Simulation summary

Formula; Symmetry; Case; Method; Result
HgSO4; F-43m; under an applied pressure of 8 GPa; DFT (PBE); hole eff. mass (directional harmonic avg.) 4.553 m0
Ca4CSeI2; C2/m; -; DFT (r2SCAN); hole eff. mass (directional harmonic avg.) 2.067 m0
TaVO5; P2/m; under an applied pressure of 20 GPa; BLYP; hole eff. mass (directional harmonic avg.) 1.807 m0
Sn2SSe3; P-3m1; -1% uniaxial strain along [1-100]; PBE+D3(BJ); "hole eff. mass (directional harmonic avg.) 0.776 m0; E(ε) − E(0) 0.743 meV atom⁻¹; uniaxial tensile stress (negative in compression) -0.957 GPa"